Calculated properties

formula	symmetry	system	functional	remark	result
BeCd3S2Se2	R3m	ε_biax = +1% in the (10-10) plane	r²SCAN	doubtful	ε∞ (isotropic average) 5.845; static refractive index n(0) averaged over directions 2.418
SrAu6F8	R-3	-	r2SCAN+D3(BJ)	-	calculated band gap Eg 0.00 eV
Al (aluminum)	-	uniaxial strain ε = -1.2% along [111]	WC	-	ρλ perpendicular to the c-axis 4.920 10⁻¹⁶ Ω m²; ρ0 × λ (∥ c) 5.176 10⁻¹⁶ Ω m²; total energy per atom referenced to zero strain 0.928 meV atom⁻¹; uniaxial stress (tension positive) -1.465 GPa
InSn	P4/mmm	at 2 GPa	rMS-RPBEl	-	V/N 25.8 Å3/atom
BaSb2B2O7	R32	-	B1WC	-	calculated minimum direct band gap 4.075 eV
Ca3Mg3Ge2O2	Fmm2	-	GGA-PBEsol	-	polycrystalline P-wave velocity 6.137 km/s; transverse elastic wave velocity in the polycrystal 3.728 km/s; θD from elastic constants 470.2 K
Ga6AsP3Sb2	P1	-	PET-MAD-S 1.6+D3(BJ) (machine-learned potential)	-	θD from elastic constants 332.2 K
ZrTi2N3	R32	-	MACE-MPA-0 (machine-learned potential)	-	lowest ω_opt(Γ) (< 0 if imaginary) 160.7 cm-1